We ran DD-RSH-CAM on Ru at an interstitial site (Ru_i) in hexagonal boron nitride and found that its d_min(Ru–N), q = +2 is 2.19 angstrom, its d_min(Ru–N), q = +1 is 2.24 angstrom, its d_min(Ru–B), q = 0 is 2.34 angstrom, its d_min(Ru–B), q = -1 is 2.09 angstrom and its d_min(Ru–B), q = -2 is 1.98 angstrom.